DFT results

We ran PBEsol+SOC on Sc4IrCo3 in P4/mmm and found that its calculated energy band gap is 0.00 eV. We ran HSE on monoclinic Mg$_3$Sn$_4$GeO$_8$ in Pm, monoclinic (at 3 GPa) and found that its calculated energy band gap is 0.80 eV. We ran r²SCAN on trigonal ZrNbSe$_2$Te$_2$ in P$\bar{3}$m1, trigonal and found that its calculated energy band gap is 0.00 eV. We ran HSE on trigonal CoCu$_3$Al$_6$ in P3m1, trigonal and found that its calculated energy band gap is 0.00 eV. We ran r2SCAN-L on PX-phase lead titanate (at 20 GPa) and found that its calculated energy band gap is 1.71 eV. We ran HSE on monoclinic MgHg$_2$S$_3$ in Cm, monoclinic (Cm order) and found that its calculated energy band gap is 1.43 eV. When trigonal SnTi$_2$SSe$_5$ in P3m1, trigonal is calculated with MGGAC, the calculated energy band gap is 0.28 eV. When trigonal In$_5$GaN$_5$As in P3m1, trigonal is calculated with vdW-DF-cx, the calculated energy band gap is 0.00 eV. When orthorhombic SnSeTe in I2$_1$2$_1$2$_1$, orthorhombic is calculated with r²SCAN, the calculated energy band gap is 1.27 eV. We ran B1WC on orthorhombic carbon diselenide in Pnma, orthorhombic (at 2 GPa) and found that its calculated energy band gap is 2.56 eV. We ran GGA-PBEsol on Zr5In2Ge in I4/mmm (on the lattice of Zr5In2Sn) and found that its calculated energy band gap is 0.00 eV. When MnInGe in I4mm (on the lattice of MnAlGe) is calculated with SCAN+rVV10, the calculated energy band gap is 0.62 eV. We ran GGA-PBEsol on orthorhombic tantalum digermanide in Pnma, orthorhombic (+0.5% uniaxial strain along [100]) and found that its calculated energy band gap is 0.00 eV. Experiment gives unstrained TaGe2 (C40, P6222) a band gap of 0 eV (a metal, no gap). When rhombohedral NaBe$_2$Zn$_2$P$_3$ in R3m, rhombohedral (R3m order with 67% unlike pairs) is calculated with PBE0-1/3, the calculated energy band gap is 2.25 eV. When tetragonal Ga$_4$GeSb$_2$Se in I$\bar{4}$2m, tetragonal is calculated with HSE, the calculated energy band gap is 0.63 eV. We ran PBEsol+SOC on cubic AlMo$_2$Mn in F$\bar{4}$3m, cubic (remark: not the ground state) and found that its calculated energy band gap is 0.00 eV. When Au2Al2SeTe3 in C2 is calculated with HSE, the calculated energy band gap is 1.15 eV. We ran PBEsol+DMFT on AlFeNi2C in P4/mmm and found that its calculated energy band gap is 0.00 eV. We ran HSEsol on monoclinic C$_{18}$H$_{16}$S$_2$ in P2$_1$/c, monoclinic and found that its calculated energy band gap is 3.42 eV. When tetragonal Sc$_2$AuTl in P4/mmm, tetragonal is calculated with HSE, the calculated energy band gap is 0.00 eV. We ran rev-vdW-DF2 on trigonal Sn$_2$Zn$_2$SeTe$_3$ in P3m1, trigonal and found that its calculated energy band gap is 0.46 eV. When Zn2SnGeN4 in Pmn21 (+0.75% biaxial strain in the (010) plane) is calculated with r²SCAN, the calculated energy band gap is 0.98 eV. When orthorhombic VWO$_4$ in Pmc2$_1$, orthorhombic (on the lattice of TiVO4) is calculated with GGA-PBEsol, the calculated energy band gap is 0.00 eV. We ran SCAN on orthorhombic TaSi$_3$C$_4$ in Amm2, orthorhombic (at 6 GPa) and found that its calculated energy band gap is 0.00 eV. When FeAu9Cu2 in P4/mmm is calculated with GGA-PBEsol, the calculated energy band gap is 0.00 eV. When tetragonal HfZrTi$_2$O$_8$ in P$\bar{4}$2m, tetragonal is calculated with HSE, the calculated energy band gap is 4.00 eV. When monoclinic C$_5$H$_5$ClIP in P2$_1$/m, monoclinic is calculated with HSE06+D3(BJ), the calculated energy band gap is 3.86 eV. We ran GGA-PBEsol on orthorhombic Pt$_3$Cu$_3$Al$_2$ in Pmmm, orthorhombic and found that its calculated energy band gap is 0.00 eV. We ran sX-LDA on trigonal HfPtVS$_6$ in P312, trigonal (on the lattice of HfZrVS6) and found that its calculated energy band gap is 0.00 eV. When Ba2InSbP in P21/m is calculated with HSE, the calculated energy band gap is 0.00 eV. When orthorhombic CeSn in Cmcm, orthorhombic (on the lattice of CeGa) is calculated with GGA-PBEsol, the calculated energy band gap is 0.00 eV. When orthorhombic CH$_4$N$_2$Se in P2$_1$2$_1$2, orthorhombic is calculated with N12, the calculated energy band gap is 2.93 eV.